First-principles data

* tetragonal RuCo6Zn (P4/mmm, #123): DFT-PBEsol DOS spin polarization near E_F -24.71 %, maximum spin magnetic moment on a single atom 1.422 μB
* hexagonal Y2MnGa3(10-10) (P6_3/mmc, #194), d_slab = 4.8 Å: HSEsol DOS spin polarization near E_F 23.81 %, maximum spin magnetic moment on a single atom 4.176 μB
* orthorhombic Fe5PtPdNi3(010) (Amm2, #38), d_slab = 5.4 Å: DFT-HSE06 (remark: doubtful) DOS spin polarization near E_F -22.24 %
* tetragonal FeRh5Ga4(110) (P4/mmm, #123), d_slab = 4.2 Å: BEEF-vdW (remark: doubtful) DOS spin polarization near E_F -22.26 %